| crystal | system | theory | remark | initial-state contribution to the Zn 1s binding energy shift from the average over Zn atoms in the defect-free film [eV] | initial-state ΔBE(Zn 1s) vs. the same atom without the defect [eV] |
|---|---|---|---|---|---|
| amorphous 3:1:2 indium-gallium-zinc oxide | Zn atom (bonded to 6 O; 3.58 Å from the defect) at an O vacancy (charge 0; the missing O was bonded to 1 In and 2 Zn; nearest metals Zn at 1.7 Å, Zn at 1.8 Å, In at 1.8 Å, In at 3.2 Å and Ga at 3.5 Å) | r²SCAN | not checked against measurements; a learned potential made the glass; with the core hole its sign may differ | -0.32 | 0.01 |
| In-Zn-O in the amorphous phase (In:Zn at. ratio 1:3) | Zn atom (bonded to 3 O; to 4 O without the defect; 1.48 Å from the defect) at an O vacancy with one H 3.9 Å away (charge -1; as H on metal; the missing O was bonded to 1 In and 3 Zn; the metals nearest to the vacant site are Zn at 1.5 Å, Zn at 1.7 Å, Zn at 1.8 Å, Zn at 2.6 Å and Zn at 2.9 Å) | r²SCAN | not checked against measurements; a learned potential made the glass; metals trap two of the electrons, and in HSE06 such forms are almost never as stable as charge +1; without the cell's charged background, about 0.2 eV higher per unit of positive charge; with the core hole its sign may differ | 0.74 | 0.65 |
| Ga-Zn-O in the amorphous phase (Ga:Zn at. ratio 1:2) | Zn atom (with a share of the trapped electrons; neighbours O at 1.90, 2.10 and 2.15 Å; nearest metal Zn at 2.37 Å; 1.97 Å from the defect) at an O vacancy holding one H (charge -1; as H on metal; the missing O was bonded to 4 Zn; nearest metals Zn at 1.8 Å, Zn at 1.8 Å, Zn at 2.0 Å, Zn at 2.2 Å and Ga at 3.1 Å) | r²SCAN | not checked against measurements; a learned potential made the glass; it may ionize in a larger cell; metals trap two of the electrons, and in HSE06 such forms are almost never as stable as charge +1; without the cell's charged background, about 0.2 eV higher per unit of positive charge; with the core hole its sign may differ | 0.52 | 0.30 |
| In-Zn-O in the amorphous phase (In:Zn at. ratio 1:5) | Zn atom (bonded to 4 O; 3.40 Å from the defect) at an O vacancy (charge 0; the missing O was bonded to 4 Zn; nearest metals Zn at 1.6 Å, Zn at 1.7 Å, Zn at 1.8 Å, Zn at 2.5 Å and In at 3.0 Å) | r²SCAN | not checked against measurements; a learned potential made the glass; it may ionize in a larger cell; with the core hole its sign may differ | 0.31 | 0.09 |
| amorphous In-Ga-Zn oxide (In:Ga:Zn = 2:3:1) | Zn atom (bonded to 5 O; 2.85 Å from the defect) at interstitial H (charge +1; as a hydroxyl; nearest metals Ga at 2.4 Å, Ga at 2.5 Å, Ga at 2.6 Å, In at 2.8 Å and Zn at 2.8 Å) | r²SCAN | not checked against measurements; a learned potential made the glass; without the cell's charged background, about 0.2 eV higher per unit of positive charge; with the core hole its sign may differ | 0.09 | -0.06 |
| Ga-Zn-O in the amorphous phase (Ga:Zn at. ratio 5:1) | Zn atom (bonded to 4 O; 3.30 Å from the defect) at an O vacancy (charge +2; the missing O was bonded to 2 Ga and 1 Zn; nearest metals Zn at 2.2 Å, Ga at 2.4 Å, Ga at 2.9 Å, Zn at 3.3 Å and Ga at 3.3 Å) | r²SCAN | not checked against measurements; a learned potential made the glass; includes a lasting rearrangement of the glass; without the cell's charged background, about 0.2 eV higher per unit of positive charge; with the core hole its sign may differ | -0.02 | -0.46 |
| amorphous InGaZnO4 (a-InGaZnO4) | Zn atom (bonded to 4 O; to 5 O without the defect; 3.46 Å from the defect) at an O vacancy with one H 2.7 Å away (charge -1; as H on metal; the missing O was bonded to 1 In and 2 Zn; the metals nearest to the vacant site are Zn at 1.2 Å, Zn at 1.8 Å, In at 2.3 Å, Ga at 2.9 Å and Ga at 2.9 Å) | r²SCAN | not checked against measurements; a learned potential made the glass; metals trap two of the electrons, and in HSE06 such forms are almost never as stable as charge +1; without the cell's charged background, about 0.2 eV higher per unit of positive charge; with the core hole its sign may differ | 0.14 | 0.11 |
| amorphous In-Ga-Zn oxide (In:Ga:Zn = 1:3:6) | Zn atom (with a share of the trapped electrons; neighbours O at 2.03, 2.06 and 2.07 Å; nearest metal Ga at 2.56 Å; 1.42 Å from the defect) at an O vacancy (charge 0; the missing O was bonded to 1 Ga and 3 Zn; nearest metals Zn at 1.4 Å, Ga at 1.6 Å, Zn at 2.4 Å, Zn at 2.6 Å and Zn at 3.3 Å) | r²SCAN | not checked against measurements; a learned potential made the glass; includes a lasting rearrangement of the glass; with the core hole its sign may differ | 0.61 | 0.55 |
| Ga-Zn-O in the amorphous phase (Ga:Zn at. ratio 2:1) | Zn atom (bonded to 4 O; 3.91 Å from the defect) at an O vacancy holding one H (charge +1; as H on metal; the missing O was bonded to 2 Ga and 1 Zn; nearest metals Ga at 2.1 Å, Zn at 2.4 Å, Ga at 2.5 Å, Ga at 2.6 Å and Zn at 3.2 Å) | r²SCAN | not checked against measurements; a learned potential made the glass; without the cell's charged background, about 0.2 eV higher per unit of positive charge; with the core hole its sign may differ | -0.01 | 0.14 |
| In-Zn-O in the amorphous phase (In:Zn at. ratio 2:1) | Zn atom (bonded to 4 O; 3.94 Å from the defect) at an O vacancy holding one H (charge +1; as H on metal; the missing O was bonded to 2 In and 1 Zn; nearest metals Zn at 1.8 Å, In at 2.1 Å, In at 2.6 Å, In at 3.7 Å and Zn at 3.8 Å) | r²SCAN | not checked against measurements; a learned potential made the glass; includes a lasting rearrangement of the glass; without the cell's charged background, about 0.2 eV higher per unit of positive charge; with the core hole its sign may differ | 0.11 | 0.02 |
| In-Zn-O in the amorphous phase (In:Zn at. ratio 1:2) | Zn atom (bonded to 4 O; 3.36 Å from the defect) at interstitial H (charge -1; as H on metal; nearest metals In at 1.9 Å, Zn at 2.0 Å, In at 2.2 Å, In at 3.2 Å and In at 3.2 Å) | r²SCAN | not checked against measurements; a learned potential made the glass; usually not the lowest form at this charge; without the cell's charged background, about 0.2 eV higher per unit of positive charge; with the core hole its sign may differ | -0.17 | -0.03 |
| amorphous 1:2:1 indium-gallium-zinc oxide | Zn atom (bonded to 4 O; 2.35 Å from the defect) at interstitial H (charge +1; as a hydroxyl; nearest metals Zn at 2.4 Å, Ga at 2.4 Å, In at 2.6 Å, In at 2.6 Å and In at 2.7 Å) | r²SCAN | not checked against measurements; a learned potential made the glass; without the cell's charged background, about 0.2 eV higher per unit of positive charge; with the core hole its sign may differ | 0.12 | 0.28 |